Simulation summary

| formula | system | method | remark | result |
|---|---|---|---|---|
| clean Ru(0001) surface | reaction Hf(NO3)4 → HfN4O12* (with its ring open) at a full inhibitor layer of acetic acid (bound by AcOH → C2H3O2* + ½ H2; 7.6 per nm²), less one molecule per cell,, A = 1.57 nm² per cell | optB88-vdW//r2SCAN+rVV10 | not checked against measurements; the top may be a constrained point on the way into the layer | apparent activation energy relative to the separated reactants -0.35 eV |
| amorphous SiO2 surface bearing 4.1 OH groups per nm² | reaction Mo(CO)6 → Mo(CO)5* + CO at a full inhibitor layer of trimethoxy(propyl)silane (bound by Si(nPr)(OMe)3 + H* → SiC5H13O2* + CH4O; 2.8 per nm²), A = 1.45 nm² per cell | HSE06-D3(BJ)//r2SCAN+rVV10 | not checked against measurements; from a constrained structure, not a true saddle; one patch of a glass that a learned potential made; the slab has a lower form | apparent activation energy relative to the separated reactants 3.56 eV; E_a from the adsorbed state 4.08 eV; inhibitor-induced shift in transition-state energy (inhibited minus uninhibited surface, each at its best site) 3.31 eV |
| amorphous HfO2 surface bearing 6.7 OH groups per nm² | reaction [C6H6N]* + MoCl5 → Cl* + [C6H6N]MoCl4 at a full inhibitor layer of aniline (bound by aniline + OH* → C6H6N* + H2O; 4.2 per nm²), A = 1.19 nm² per cell | HSE06-D3(BJ)//r2SCAN+rVV10 | not checked against measurements; from a constrained structure, not a true saddle; one patch of a glass that a learned potential made | apparent activation energy relative to the separated reactants -0.26 eV |
| amorphous Si3N4 with 4.3 NH2 and 4.3 NH per 100 Å² of surface | reaction Mo(CO)6 → MoC6O6(NH2)* (in which the surface's Si-N bond parts, with what it took from the surface in brackets) at a full inhibitor layer of benzenethiol (bound by PhSH + NH2* → C6H5S* + NH3; 3.4 per nm²), A = 1.16 nm² per cell | optB88-vdW//r2SCAN+rVV10 | not checked against measurements; its edge-sharing tetrahedra may be unusually reactive; one patch of a glass that a learned potential made; the slab has a lower form | apparent activation energy relative to the separated reactants 2.41 eV; E_a from the adsorbed state 2.99 eV; inhibitor-induced shift in transition-state energy (inhibited minus uninhibited surface, each at its best site) 1.50 eV; reaction energy before product desorption, relative to the separated reactants 0.73 eV |
| clean W(110) surface | reaction Hf(NMe2)4 → Hf(NMe2)3* + NMe2* (Hf(NMe2)4 = tetrakis(dimethylamido)hafnium) at a full inhibitor layer of hexamethyldisilazane (bound by SiMe3(NHSiMe3) → Si2C6H18N* + ½ H2; 2.0 per nm²), A = 1.48 nm² per cell | r2SCAN+rVV10 | not checked against measurements; from a constrained structure, not a true saddle; the inhibitors move aside, over an unknown barrier | apparent activation energy relative to the separated reactants 2.89 eV; E_a from the adsorbed state 3.56 eV; inhibitor-induced shift in transition-state energy (inhibited minus uninhibited surface, each at its best site) 6.47 eV |
| clean (100) surface of TiN | reaction MoF6 → MoF6* (between the inhibitors) at a full inhibitor layer of butylphosphonic acid (bound by BuPO3H2 → PC4H10O3* + ½ H2; 5.6 per nm²), less one molecule per cell,, A = 1.78 nm² per cell | r2SCAN+rVV10 | not checked against measurements; the top may be a constrained point on the way into the layer | apparent activation energy relative to the separated reactants -1.55 eV |
| amorphous Al2O3 surface bearing 7.2 OH groups per nm² | reaction O-H* + Ru(EtCp)2 → O-Ru(EtCp)* + EtCpH (Ru(EtCp)2 = bis(ethylcyclopentadienyl)ruthenium) at a full inhibitor layer of butylphosphonic acid (bound by BuPO3H2 + OH* → PC4H10O3* + H2O; 5.4 per nm²), A = 1.11 nm² per cell | optB88-vdW//r2SCAN+rVV10 | not checked against measurements; from a constrained structure, not a true saddle; one patch of a glass that a learned potential made; the reference layer relaxed to a lower form; the slab has a lower form | apparent activation energy relative to the separated reactants 11.61 eV; E_a from the adsorbed state 12.60 eV; inhibitor-induced shift in transition-state energy (inhibited minus uninhibited surface, each at its best site) 11.08 eV |